Computed values

| formula | case | theory | remark | result |
|---|---|---|---|---|
| Al₀.₂₅Ga₀.₇₅N/Si₃N₄ heterostructure formed on the polar surfaces of Al₀.₂₅Ga₀.₇₅N | N atom (bonded to 1 Si at 1.88 Å, 1 Al at 1.89 Å and 2 Ga at 1.98 to 2.04 Å; 5.2 Å from the defect's centre; 0.7 Å into the Al0.25Ga0.75N from the interface at the N face (000-1) of Al0.25Ga0.75N) at an N vacancy (charge -1; 1.8 Å into the amorphous Si3N4 from the interface at the N face (000-1) of Al0.25Ga0.75N) in a stack | r²SCAN ΔSCF on HSE06 geometries | atoms' shifts narrowly missed their lab check; one small model of the interface | ΔBE(N 1s) vs. the interior average of defect-free Al₀.₂₅Ga₀.₇₅N 0.50 eV |
| α-cristobalite SiO2(101) with 4.9 single silanols per nm² | N atom (in C6H19N3Sb; bonded to H, 2 C and Sb) of reacted Sb(NMe2)3 (turned into C6H19N3Sb (with H from the slab, on O)), coverage 0.61 per nm² | r²SCAN ΔSCF on r²SCAN+rVV10 geometries | not checked against measurements; other products may be lower; less sure, as electrons probably drifted into a level that the hole pulls down | core-level N 1s binding-energy shift (relative to N bonded to 2 C and Sb in gaseous Sb(NMe2)3) 2.52 eV; final-state (screening) part of the N 1s shift (relative to N bonded to 2 C and Sb in gaseous Sb(NMe2)3) -0.29 eV |
| bare β-Si3N4(0001) | N atom (bonded to 2 C and Si, and to Si of the surface) of intact adsorbed SiMe3(NMe2), coverage 0.67 per nm² | r²SCAN ΔSCF on r²SCAN+rVV10 geometries | not checked against measurements; the surface is metastable, as it has a lower form; at best metastable, as a reacted form is lower | N 1s binding energy shift vs. N bound to 2 C and Si in gas-phase DMATMS 2.03 eV; N 1s BE shift (initial-state only, vs. N bound to 2 C and Si in TMSDMA gas) 3.58 eV; relaxation contribution to the N 1s XPS chemical shift (referenced to N with 2 C and one Si as bonded neighbors in TMSDMA vapor) -1.55 eV |
| bare monoclinic HfO2(-111) | N atom (bonded to N and O) of intact adsorbed N2O, coverage 0.76 per nm² | HSE06 ΔSCF on r²SCAN+rVV10 geometries | not checked against measurements; less sure, as electrons probably drifted into a level that the hole pulls down | core-level N 1s binding-energy shift (relative to N bonded to N and O in gaseous N2O) -1.22 eV |
| H-covered Ru(0001) (θ = 1 ML, fcc sites) | N atom (in C2H7N, which has no bond to the surface; bonded to H and 2 C) of reacted Sn(NMe2)4 (split into C6H18N3Sn (on Ru) and C2H7N (with H from the slab, with no bond to the surface)), surface coverage 0.99 nm⁻² | PBEsol ΔSCF on r²SCAN+rVV10 geometries | not checked against measurements; other products may be lower; a charge-transfer final state, so the main line may lie higher | Fermi-referenced nitrogen 1s binding energy plus the adsorbate-free surface's work function, minus the 1s binding energy of nitrogen bonded to 2 C and Sn in gaseous Sn(NMe2)4 0.29 eV |
| SiO₂/Si₃N₄ (model 2) | N atom (bonded to 3 Si at 1.70 to 1.78 Å; 2.5 Å from the defect's centre; 6.6 Å into the amorphous Si3N4 from the interface) at an N dangling bond (backed by two Si) (charge 0; spin moment 1 μB; 5.1 Å into the amorphous Si3N4 from the interface) in a stack | HSE06 ΔSCF | atoms' shifts narrowly missed their lab check; one small model of the interface; the mean of any spin-split line | change in the same atom's N 1s binding energy on introducing the defect -0.02 eV |
| clean α-Al₂O₃(0001) surface | N atom (bonded to 2 C and Si, and to Al of the surface) of intact adsorbed SiH3(NiPr2), surface coverage 0.73 nm⁻² | PBEsol ΔSCF on r²SCAN+rVV10 geometries | not checked against measurements; at best metastable, as a reacted form is lower | N 1s core-level shift (CLS) referenced to N coordinated by 2 C and Si in gas-phase SiH₃(NiPr₂) 0.91 eV |
| α-gallium nitride | P_{N}, charge 0, atom: N with 4 Ga at 1.93 to 1.95 Å, 3.3 Å from the defect | r²SCAN ΔSCF | such values missed their lab check | N 1s binding energy shift with respect to the pristine bulk -0.06 eV; N 1s BE shift due to initial-state effects, relative to the perfect lattice -0.05 eV; core-hole screening component of the nitrogen 1s XPS chemical shift vs. the defect-free crystal -0.01 eV |
| bare Ir(111) slab | N atom (bonded to 2 N, and to Ir of the surface) of intact adsorbed benzotriazole, surface coverage 0.98 nm⁻² | r²SCAN ΔSCF on r²SCAN+rVV10 geometries | not checked against measurements | core-level N 1s binding-energy shift (relative to N bonded to 2 N in gaseous benzotriazole, after adding the adsorbate-free surface's work function) -1.37 eV; initial-state part of the N 1s shift (relative to N bonded to 2 N in gaseous benzotriazole, after adding the adsorbate-free surface's work function) 1.99 eV; final-state (screening) part of the N 1s shift (relative to N bonded to 2 N in gaseous benzotriazole, after adding the adsorbate-free surface's work function) -3.36 eV |
| SiO2 on the polar faces of GaN | N atom (bonded to 4 Ga at 1.89 to 2.17 Å; 1.9 Å from the defect's centre; 1.2 Å into the GaN from the interface at the Ga face (0001) of GaN) at a Ga dangling bond (backed by three N) (charge +1; 1.1 Å into the GaN from the interface at the Ga face (0001) of GaN) in a stack | r²SCAN ΔSCF on HSE06 geometries | atoms' shifts narrowly missed their lab check; one small model of the interface | change in the same atom's N 1s binding energy on introducing the defect 0.91 eV |
| bare W(110) | N atom (in C6H18HfN3; bonded to 2 C and Hf) of the adsorbed product of the step Hf(NMe2)4 → Hf(NMe2)3* + NMe2*, coverage 0.88 per nm² | r²SCAN ΔSCF on r²SCAN+rVV10 geometries | not checked against measurements; the product may have lower forms; the hole is probably overscreened in this small cell; a charge-transfer final state, so the main line may lie higher | N 1s XPS chemical shift vs. N bonded to 2 C and Hf in tetrakis(dimethylamido)hafnium vapor with the work function of the adsorbate-free surface added 0.07 eV; final-state (screening) part of the N 1s shift (relative to N bonded to 2 C and Hf in gaseous Hf(NMe2)4, after adding the adsorbate-free surface's work function) -1.72 eV |
| bare TiN(100) surface | N atom (in C4H12NSi; bonded to 2 C and Si, and to Ti of the surface) of the adsorbed product of the step SiMe2(NMe2)2 → SiMe2(NMe2)* + NMe2*, surface coverage 0.86 nm⁻² | RPBE ΔSCF on r²SCAN+rVV10 geometries | not checked against measurements; the product may have lower forms; the hole is probably overscreened in this small cell | N 1s core-electron binding energy shift (ΔCEBE) from N attached to 2 C and one Si in an isolated SiMe2(NMe2)2 molecule after adding the work function of the surface without adsorbate -1.54 eV |
| bare RuAl(110) surface | N atom (bonded to O, and to Ru of the surface) of intact adsorbed NO, surface coverage 1.00 nm⁻² | RPBE ΔSCF on r²SCAN+rVV10 geometries | not checked against measurements; at best metastable, as a reacted form is lower | work-function-corrected N 1s binding energy shift vs. N with 3 bonded H neighbours in NH₃ vapour (Φ of the adsorbate-free surface added) -0.70 eV |
| zinc blende gallium arsenide | N_{As}–V_{As} pair, charge +1, atom: N with 4 Ga at 1.97 to 2.11 Å, part of the defect | r²SCAN ΔSCF | such values missed their lab check; one k-point can split like atoms by about 0.3 eV | ΔE_B(N 1s) relative to N_As (q = 0) 0.35 eV; initial-state component of the N 1s XPS chemical shift, referenced to nitrogen substituting for arsenic in the 0 charge state 0.36 eV; final-state contribution to the N 1s core-level shift relative to N on the As site in charge state 0 -0.01 eV |
| bare amorphous InGaZnO4 | N atom (bonded to 2 C and Ti, and to Ga of the surface) of intact adsorbed Ti(NMe2)4, coverage 0.86 per nm² | r²SCAN ΔSCF on r²SCAN+rVV10 geometries | not checked against measurements; one small patch, and a learned potential made the glass; at best metastable, as a reacted form is lower | shift in nitrogen 1s binding energy from that of nitrogen bonded to 2 C and Ti in gaseous tetrakis(dimethylamino)titanium 1.21 eV; initial-state part of the N 1s shift (relative to N bonded to 2 C and Ti in gaseous Ti(NMe2)4) 2.28 eV; final-state (screening) part of the N 1s shift (relative to N bonded to 2 C and Ti in gaseous Ti(NMe2)4) -1.07 eV |
| Si4O5N2 on Si(001) | N atom (bonded to 1 B at 1.53 Å and 2 Si at 1.70 to 1.72 Å; bonded to the added B; 2.1 Å into the amorphous Si4O5N2 from the interface) at a Si dangling bond (backed by two N and one O) with B in place of the Si (charge 0; 1.6 Å into the amorphous Si4O5N2 from the interface) in a stack | HSE06 ΔSCF | atoms' shifts narrowly missed their lab check; one small model of the interface | change in the same atom's N 1s binding energy on introducing the defect -0.04 eV |
| (2×1)-reconstructed Si(100) surface with one Si–OH and one Si–H per dimer, all Si–OH on the same side of the row | N atom (in a molecule with no bond to the surface; bonded to 2 C and Si; accepting an H bond from O) of intact adsorbed SiMe3(NMe2), surface coverage 0.85 nm⁻² | r²SCAN ΔSCF on r²SCAN+rVV10 geometries | not checked against measurements | N 1s binding energy shift vs. N bound to 2 C and Si in gas-phase DMATMS -0.14 eV; N 1s BE shift (initial-state only, vs. N bound to 2 C and Si in TMSDMA gas) 1.10 eV; relaxation contribution to the N 1s XPS chemical shift (referenced to N with 2 C and one Si as bonded neighbors in TMSDMA vapor) -1.24 eV |
| TiN(001)/monoclinic HfO₂(010)/TiN(001) capacitor with excess oxygen (3.7 atoms/nm²) | N atom (bonded to 5 Ti at 2.08 to 2.19 Å; 2.9 Å from the defect's centre; in the electrode's outer plane) at F on N's site (in the electrode's outer plane) in a stack | PBEsol ΔSCF on r²SCAN geometries | atoms' shifts narrowly missed their lab check; one small model of the interface | change in the same atom's N 1s binding energy on introducing the defect -0.17 eV; initial-state N 1s binding energy shift relative to the same atom in the defect-free structure -0.13 eV; contribution of final-state screening to the nitrogen 1s XPS shift compared with the same atom without the defect -0.04 eV |
| Si3N4 on the polar faces of GaN | N atom (bonded to 3 Si at 1.71 to 1.84 Å; 5.7 Å into the amorphous Si3N4 from the interface at the Ga face (0001) of GaN) in a stack | r²SCAN ΔSCF on HSE06 geometries | atoms' shifts narrowly missed their lab check; one small model of the interface; includes this model's interface dipole | N 1s core-level shift with respect to the mean binding energy in the GaN interior 0.21 eV |